DFT results

aqueous half-reaction [Sn(C2O4)(OH)4]²⁻ + 2 H⁺ + 2 e⁻ ⇌ [Sn(C2O4)(OH)2]²⁻ + 2 H2O, ligand, in any protonation state: oxalate by ωB97M-V/SMD//B3LYP-D4 with 12 explicit outer waters plus a DLPNO-CCSD(T) correction found without them (remark: the method's mean absolute error on like measurements is 0.09 V) => E° vs SHE -0.12 V
the aqueous half-reaction [RuO2F2(H2O)] + H2O + 2 e⁻ ⇌ [RuF2(OH)4]²⁻ by ωB97M-V/C-PCM//B3LYP-D4 with no outer waters and a literature proton hydration energy (remark: the same calculation in ωB97M-V/SMD missed its lab check) => E° vs SHE 1.15 V
reduction [PtCl2(OH)3(H2O)]⁻ + 2 H⁺ + 2 e⁻ → [PtCl2(OH)(H2O)]⁻ + 2 H2O in aqueous solution by PBE0-D3(BJ)/SMD//B3LYP-D4 with no outer waters (remark: the same calculation in ωB97M-V/SMD missed its lab check; the method's mean absolute error on like measurements is 0.38 V) => E° vs SHE 1.13 V
aqueous half-reaction [RuF(OH)3(H2O)2] + e⁻ ⇌ [RuF(OH)3(H2O)2]⁻ by r2SCAN-D4/SMD//B3LYP-D4 with 12 explicit outer waters (remark: the method's mean absolute error on like measurements is 0.30 V) => E° vs SHE -0.10 V
aqueous half-reaction [MoF3(OH)(H2O)2] + e⁻ ⇌ [MoF3(OH)(H2O)2]⁻ by ωB97M-V/SMD//B3LYP-D4 with no outer waters and a literature proton hydration energy (remark: this method missed its lab check; the method's mean absolute error on like measurements is 0.49 V) => E° vs SHE -0.48 V
aqueous half-reaction [Ru(OH)3(H2O)3] + H⁺ + e⁻ ⇌ [Ru(OH)2(H2O)4] by PBE0-D3(BJ)/SMD//B3LYP-D4 with 12 explicit outer waters (remark: the method's mean absolute error on like measurements is 0.19 V) => E° vs SHE -0.25 V
the aqueous half-reaction [Cu(H2O)6]³⁺ + e⁻ ⇌ [Cu(H2O)6]²⁺ by LC-ωPBE-D3(BJ)/SMD//B3LYP-D4 with no outer waters and a literature proton hydration energy (remark: the same calculation in ωB97M-V/SMD missed its lab check; the method's mean absolute error on like measurements is 0.44 V) => E° vs SHE 3.63 V
aqueous-phase cathodic half-reaction [RuF(OH)2(H2O)3]⁺ + H⁺ + e⁻ → [RuF(OH)(H2O)4]⁺ by LC-ωPBE-D3(BJ)/SMD//B3LYP-D4 with no outer waters (remark: the same calculation in ωB97M-V/SMD missed its lab check; the method's mean absolute error on like measurements is 0.44 V) => E° vs SHE 1.12 V
the aqueous half-reaction [Co(C2H3O2)(H2O)5]²⁺ + e⁻ ⇌ [Co(C2H3O2)(H2O)5]⁺, ligand, in any protonation state: acetate by PBE0-D3(BJ)/SMD//B3LYP-D4 with 12 explicit outer waters (remark: the method's mean absolute error on like measurements is 0.19 V) => E° vs SHE 1.93 V
the aqueous half-reaction [Fe(C2H3O2)(H2O)5]²⁺ + e⁻ ⇌ [Fe(C2H3O2)(H2O)5]⁺, ligand, in any protonation state: acetate by ωB97M-V/C-PCM//B3LYP-D4 with no outer waters and a literature proton hydration energy (remark: the same calculation in ωB97M-V/SMD missed its lab check) => E° vs SHE 1.80 V
aqueous half-reaction [WO3(OH)]⁻ + 2 H2O + e⁻ ⇌ [WO(OH)5]²⁻ by r2SCAN-D4/SMD//B3LYP-D4 with 12 explicit outer waters (remark: the method's mean absolute error on like measurements is 0.30 V) => E° vs SHE -1.41 V
aqueous half-reaction [SnCl2(OH)2(H2O)2] + 2 H⁺ + 2 e⁻ ⇌ [SnCl2(H2O)2] + 2 H2O by LC-ωPBE-D3(BJ)/SMD//B3LYP-D4 with no outer waters (remark: the same calculation in ωB97M-V/SMD missed its lab check; the method's mean absolute error on like measurements is 0.44 V) => E° vs SHE 0.34 V
aqueous half-reaction [RuO2(OH)(H2O)2]⁺ + H2O + 2 e⁻ ⇌ [Ru(OH)5(H2O)]⁻ by PBE0-D3(BJ)/SMD//B3LYP-D4 with 12 explicit outer waters (remark: the method's mean absolute error on like measurements is 0.19 V; a closed shell was kept, though an open one is lower) => E° vs SHE 1.02 V
aqueous half-reaction [Cr(OH)(H2O)5]²⁺ + e⁻ ⇌ [Cr(OH)(H2O)4]⁺ + H2O by r2SCAN-D4/SMD//B3LYP-D4 with 12 explicit outer waters (remark: the method's mean absolute error on like measurements is 0.30 V) => E° vs SHE -1.03 V
aqueous-phase cathodic half-reaction [VOF2(H2O)3]⁺ + H⁺ + e⁻ → [VF2(OH)(H2O)3]⁺ by PBE0-D3(BJ)/SMD//B3LYP-D4 with 12 explicit outer waters (remark: the method's mean absolute error on like measurements is 0.19 V) => E° vs SHE 0.91 V
aqueous half-reaction [WO(OH)(H2O)4]²⁺ + H⁺ + e⁻ ⇌ [W(OH)2(H2O)4]²⁺ by ωB97M-V/SMD//B3LYP-D4 with no outer waters (remark: this method missed its lab check; the method's mean absolute error on like measurements is 0.49 V) => E° vs SHE -0.40 V